First-principles data

crystal, space group, case, method, remark, result
RbV₅Se₈ (rubidium vanadium selenide), C2/m, -, r2SCAN+rVV10, -, formation energy -1.08 eV per atom
hexagonal CsMgCl3, P63/mmc, (11-20) surface, r²SCAN, -, surface energy 0.19 J/m²
Ag₃NiF₆ (silver nickel fluoride), P2₁/c, -, r2SCAN+U, -, volume 13.4 Å³ per atom
CsRu₂As₂ (cesium ruthenium arsenide), I4/mmm, -, r²SCAN, -, density 6.60 g/cm³; energy above competing phases -78 meV/atom; cohesive energy 4.29 eV/atom; states at Fermi level 0.59 per eV per atom
CaLaNi₂ intermetallic, Amm2, -, r²SCAN, -, density 5.51 g/cm³; energy above competing phases 40 meV/atom; cohesive energy 4.00 eV/atom; states at Fermi level 0.71 per eV per atom
BaGdCuO₅B(001) surface, P4bm, -, r²SCAN, may be polar, surface energy 0.94 J/m²
LiMgH3, R3c, (10-17) surface, r²SCAN, -, surface energy 0.74 J/m²
Ca₃P₄ (calcium phosphide), Fdd2, -, HSE, -, calculated band gap 1.44 eV